Simulation summary

## Cs5Fe4S9 (C2/m)
r²SCAN results
density: 3.48 g/cm³
energy above competing phases: 66 meV/atom
cohesive energy: 3.74 eV/atom